Simulation summary

Al4N3As [Cm] / r2SCAN meta-GGA / crystallographic density D_x 3.588 g/cc / average nearest-neighbour interatomic distance 1.970 Å / lattice parameter a 12.17 Å / lattice parameter b 3.329 Å / lattice parameter c 5.758 Å / angle between the a and c axes of the conventional cell 116.8 °
Ba4Cu2Sb3P [Cm, #8] / r2SCAN meta-GGA (remark: without LO-TO splitting) / top zone-centre optical mode 266 cm^-1